Simulation summary

When Mo3TlTe3 (P63/m) is calculated with MACE-MPA-0 (machine-learned potential), the formation enthalpy is -0.3 eV atom⁻¹.

We ran PBE+D3(BJ) on an ultrathin sheet of β-GaSe (P63/mmc) (2-layer) and found that its cleavage energy E_cl is 0.3 J m-2.

We ran PET-OMAD-S (machine-learned potential) on Al5GaAs6 (P31m) and found that its highest Gamma-point phonon wavenumber of the calculated cell is 350.5 1/cm and its mixing enthalpy with respect to P63mc GaAs and P63mc AlAs is 1.957 meV per atom.

We ran GGA-PBE on a film, in (100) orientation, of ordered Zr0.5Ti0.5Si (thickness: approx. 8 Å, indexing: ordered cell, substitution: Ta for outermost Ti) and found that its WF is 3.9 eV.